zinc-blende GeSi, Hf atom occupying a Si lattice site (Hf<sub>Si</sub>), ordered approximant, 1×10²⁶ neutral defects/m³
functional: r²SCAN + T-matrix and Boltzmann transport
remark: this method missed its lab check; the real, disordered material conducts heat much less well
lattice thermal conductivity at 300 K with defect scattering from the mass difference only: 43.5 W m-1 K-1
LTC at 300 K with the defect modelled solely by changes in interatomic force constants: 40.7 W m-1 K-1

ZnInGaO<sub>4</sub> in R3m, rhombohedral, vanadium atom occupying a Ga lattice site, ordered approximant, 1e20 defects/cc, each with charge +2, excl. free-carrier scattering, directional avg.
functional: PBEsol (partly with r²SCAN force constants) + T-matrix and Boltzmann transport
remark: the same calculation in r2SCAN missed its lab check on dopants that give free carriers; the defect's scattering is probably a little low; the real, disordered material conducts heat much less well
κ<sub>ph</sub> at 300 K for a 20 nm phonon-boundary scattering length: 4.94 W m-1 K-1
κ<sub>ph</sub> at 300 K for a 100 nm phonon-boundary scattering length: 8.73 W m-1 K-1
κ<sub>ph</sub> at 300 K for a 1000 nm phonon-boundary scattering length: 14.9 W m-1 K-1

zinc-blende AlP in F-43m, cubic, Mg atom occupying an Al lattice site (Mg<sub>Al</sub>), 1E20 defects/cc, defect charge -1, free-carrier scattering off
functional: HSE06 (partly with r²SCAN force constants) + T-matrix and Boltzmann transport
remark: the same calculation in r2SCAN missed its lab check on dopants that give free carriers
lattice thermal conductivity at 300 K with defect scattering from the mass difference only: 105 W m-1 K-1

GaN, W atom occupying a Ga lattice site (W<sub>Ga</sub>), direction-averaged, q = +3, n<sub>def</sub> = 1e20 cm⁻³, carrier-phonon scattering not included
functional: PBEsol (partly with r²SCAN force constants) + T-matrix and Boltzmann transport
remark: the same calculation in r2SCAN missed its lab check on dopants that give free carriers; the defect's scattering is probably a little low; from a small supercell, whose images affect the defect strongly
LTC at 300 K with the defect modelled solely by changes in interatomic force constants: 121 W m-1 K-1

4H-SiC in P63mc, Ag on Si's site, 4H polytype, hexagonal (h) Si site, neutral, 3 unpaired electrons, 1e20 defects/cm³, averaged over directions
functional: PBEsol (partly with r²SCAN force constants) + T-matrix and Boltzmann transport
remark: the same calculation in r2SCAN missed its lab check; leaves out scattering by the defect's spin or reorientation; from a small supercell, whose images affect the defect strongly
κ<sub>ph</sub> at 300 K for a 20 nm phonon-boundary scattering length: 24.4 W m-1 K-1
κ<sub>ph</sub> at 300 K for a 100 nm phonon-boundary scattering length: 51.3 W m-1 K-1
κ<sub>ph</sub> at 300 K for a 1000 nm phonon-boundary scattering length: 82.3 W m-1 K-1

β-Ga<sub>2</sub>O<sub>3</sub>, Mg atom occupying a Ga lattice site (Mg<sub>Ga</sub>), q = -1 defects on Ga(oct) sites at 1E20/cm³, excl. free-carrier scattering, directional avg.
functional: HSE06 (partly with r²SCAN force constants) + T-matrix and Boltzmann transport
remark: the same calculation in r2SCAN missed its lab check on dopants that give free carriers; the defect's scattering is probably a little low
κ<sub>ph</sub> at 300 K for a 20 nm phonon-boundary scattering length: 5.40 W m-1 K-1
κ<sub>ph</sub> at 300 K for a 100 nm phonon-boundary scattering length: 8.64 W m-1 K-1
κ<sub>ph</sub> at 300 K for a 1000 nm phonon-boundary scattering length: 13.0 W m-1 K-1

zinc-blende BP in F-43m, Sb on B's site, charge +1, 1 unpaired electron, no free-carrier scattering, 1e20 defects/cm³
functional: r²SCAN + T-matrix and Boltzmann transport
remark: this method missed its lab check on dopants that give free carriers; leaves out scattering by the defect's spin or reorientation
κ<sub>ph</sub> at 300 K for a 20 nm phonon-boundary scattering length: 26.3 W m-1 K-1
κ<sub>ph</sub> at 300 K for a 100 nm phonon-boundary scattering length: 56.7 W m-1 K-1
κ<sub>ph</sub> at 300 K for a 1000 nm phonon-boundary scattering length: 87.9 W m-1 K-1

wurtzite AlN in P63mc, Zr on Al's site, charge +1, no free-carrier scattering, 1e20 defects/cm³, averaged over directions
functional: HSE06 (partly with r²SCAN force constants) + T-matrix and Boltzmann transport
remark: the same calculation in r2SCAN missed its lab check on dopants that give free carriers; the defect's scattering is probably a little low
LTC at 300 K with the defect modelled solely by changes in interatomic force constants: 214 W m-1 K-1

c-BN, F atom occupying a N lattice site (F<sub>N</sub>), charge state +1, 1 unpaired electron, free-carrier scattering neglected, defect concentration 1 × 10²⁰ cm⁻³
functional: HSE06 (partly with r²SCAN force constants) + T-matrix and Boltzmann transport
remark: the same calculation in r2SCAN missed its lab check on dopants that give free carriers; the defect's scattering is probably a little low; leaves out scattering by the defect's spin or reorientation; from a small supercell, whose images affect the defect strongly; rough, as an atom is too loosely held to be harmonic; rough, as its distortion may be an artifact of one k-point
LTC at 300 K with the defect modelled solely by changes in interatomic force constants: 309 W m-1 K-1

C in Fd-3m, Cl on C's site, charge -1, 2 unpaired electrons, no free-carrier scattering, 1e20 defects/cm³
functional: HSE06 (partly with r²SCAN force constants) + T-matrix and Boltzmann transport
remark: the same calculation in r2SCAN missed its lab check on dopants that give free carriers; leaves out scattering by the defect's spin or reorientation; from a small supercell, whose images affect the defect strongly
lattice thermal conductivity at 300 K with defect scattering from the mass difference only: 991 W m-1 K-1
LTC at 300 K with the defect modelled solely by changes in interatomic force constants: 791 W m-1 K-1

rutile SnO<sub>2</sub>, C atom occupying a Sn lattice site (C<sub>Sn</sub>), uncharged, C shifted off its lattice site, akin to an interstitial next to a vacancy, mean over directions
functional: r²SCAN + T-matrix and Boltzmann transport
remark: this method missed its lab check
lattice contribution to the thermal conductivity at 300 K with 1 × 10¹⁷ defects per cm³: 47.1 W m-1 K-1
lattice thermal conductivity (LTC) with 1 × 10^18 defects/cm^3 at T = 300 K: 46.4 W m-1 K-1
phonon thermal conductivity at 300 K and a defect density of 1 × 10¹⁹ cm⁻³: 41.2 W m-1 K-1
lattice thermal conductivity κ<sub>L</sub> (300 K, 1e20 defects/cm³): 24.0 W m-1 K-1
lattice part of the thermal conductivity at 300 K with 1 × 10²¹ defects per cm³: 8.78 W m-1 K-1

InP, Mn atom occupying an In lattice site (Mn<sub>In</sub>), defect charge -1, spin moment 5 μ<sub>B</sub>, concentration 1·10²⁰ cm⁻³, neglecting scattering by free electrons and holes
functional: HSE06 (partly with r²SCAN force constants) + T-matrix and Boltzmann transport
remark: the same calculation in r2SCAN missed its lab check on dopants that give free carriers; the defect's scattering is probably a little low; leaves out scattering by the defect's spin or reorientation; the change in the bonds probably reaches beyond the atoms calculated
LTC at 300 K with the defect modelled solely by changes in interatomic force constants: 50.8 W m-1 K-1

beta-Si<sub>3</sub>N<sub>4</sub> in P6<sub>3</sub>/m, hexagonal, Y atom occupying a Si lattice site (Y<sub>Si</sub>), direction-averaged, q = -1, n<sub>def</sub> = 1e20 cm⁻³, carrier-phonon scattering not included
functional: HSE06 (partly with r²SCAN force constants) + T-matrix and Boltzmann transport
remark: the same calculation in r2SCAN missed its lab check on dopants that give free carriers; this method makes the pure crystal's conductivity far too high
lattice thermal conductivity at 300 K with defect scattering from the mass difference only: 105 W m-1 K-1

MgO, Ca atom occupying a Mg lattice site (Ca<sub>Mg</sub>), neutral point defects, number density 1·10²⁰ cm⁻³
functional: r²SCAN + T-matrix and Boltzmann transport
remark: this method missed its lab check
lattice thermal conductivity at 300 K with defect scattering from the mass difference only: 50.3 W m-1 K-1
LTC at 300 K with the defect modelled solely by changes in interatomic force constants: 48.6 W m-1 K-1

InN, P atom occupying a N lattice site (P<sub>N</sub>), defect charge q = 0, orientation-averaged
functional: HSE06 (partly with r²SCAN force constants) + T-matrix and Boltzmann transport
remark: the same calculation in r2SCAN missed its lab check
lattice contribution to the thermal conductivity at 300 K with 1 × 10¹⁷ defects per cm³: 132 W m-1 K-1
lattice thermal conductivity (LTC) with 1 × 10^18 defects/cm^3 at T = 300 K: 131 W m-1 K-1
phonon thermal conductivity at 300 K and a defect density of 1 × 10¹⁹ cm⁻³: 119 W m-1 K-1
lattice thermal conductivity κ<sub>L</sub> (300 K, 1e20 defects/cm³): 77.1 W m-1 K-1
lattice part of the thermal conductivity at 300 K with 1 × 10²¹ defects per cm³: 33.0 W m-1 K-1

monoclinic HfO2 in P21/c, Si on Hf's site, charge -2, no free-carrier scattering, 1e20 defects/cm³, averaged over directions
functional: PBEsol (partly with r²SCAN force constants) + T-matrix and Boltzmann transport
remark: the same calculation in r2SCAN missed its lab check on dopants that give free carriers; the host's anharmonic force constants fit less well than usual
lattice thermal conductivity at 300 K with defect scattering from the mass difference only: 12.3 W m-1 K-1

sapphire (Al<sub>2</sub>O<sub>3</sub>), Cl atom occupying an O lattice site (Cl<sub>O</sub>), direction-averaged, q = +1, n<sub>def</sub> = 1e20 cm⁻³, carrier-phonon scattering not included
functional: PBEsol (partly with r²SCAN force constants) + T-matrix and Boltzmann transport
remark: the same calculation in r2SCAN missed its lab check on dopants that give free carriers; the defect's scattering is probably a little low
κ<sub>ph</sub> at 300 K for a 20 nm phonon-boundary scattering length: 11.1 W m-1 K-1
κ<sub>ph</sub> at 300 K for a 100 nm phonon-boundary scattering length: 17.9 W m-1 K-1
κ<sub>ph</sub> at 300 K for a 1000 nm phonon-boundary scattering length: 26.4 W m-1 K-1

GaAs, F atom occupying an As lattice site (F<sub>As</sub>), neutral, off-site F, vacancy–interstitial-like, defect concentration 1×10²⁰ cm⁻³
functional: PBEsol (partly with r²SCAN force constants) + T-matrix and Boltzmann transport
remark: the same calculation in r2SCAN missed its lab check
lattice thermal conductivity at 300 K with defect scattering from the mass difference only: 31.9 W m-1 K-1
LTC at 300 K with the defect modelled solely by changes in interatomic force constants: 15.6 W m-1 K-1